{"compound": "intermetallic MgZrNi4", "space_group": "F-43m", "method": "a calculation of the electrons' pair interaction (RPA screening on LDA's bands, with Morel-Anderson retardation)", "Coulomb pseudopotential μ* for a phonon energy of 25 meV": 0.07}